DFT results

Task: estimate the GLLB-SC result for wurtsalt ZrZnN₂ (at 5 GPa).
Answer: calculated band gap 3.9 eV